Calculated properties

2×2 adatom structure of clean Ge(111), reaction SiF4(g) → SiF3* + F* (dissociative adsorption; SiF3 goes to the Ge rest atom and F to the Ge adatom) at an adatom and the nearest rest atom (bare Ge and bare Ge), 1.66 nm² surface cell by r2SCAN+rVV10 => zero-point correction to the activation barrier (from the adsorbed state) -0.03 eV, zero-point correction to the transition-state energy (relative to the separated reactants) -0.03 eV, zero-point correction to the adsorption energy before reaction 0.01 eV, zero-point correction to the reaction energy (from the separated reactants to the product) -0.01 eV
amorphous Ga-Zn oxide (Ga:Zn = 5:1), O atom (bonded to 2 Ga and 1 Zn at 1.88 to 2.02 Å), defect-free, quenched sample 3 by r2SCAN (remark: such values missed their lab check; a learned potential made the glass) => quadrupole coupling C_Q of ¹⁷O 6.12 MHz, field-gradient asymmetry η 0.65